Compound	Symmetry	Case	Theory	Remark	Result
cubic V3Si	-	Vac(Si)^×, 32-atom simulation cell, Si-rich chemical potentials	AM05	doubtful: it includes the strain energy of another functional's geometry	formation energy E_f 5.48 eV
BeZnSe2	R3m	H(i)^×, 28-atom simulation cell	r²SCAN	-	maximum host-atom displacement 0.123 Å